strained cells' stresses (r2SCAN) predicts that RbSn$_3$Sb$_3$ (space group Pnma) (temperature: 900, bands: hse06, carriers: electrons, doping: 19) has a longitudinal modulus, as AMSET was given it of 31 GPa.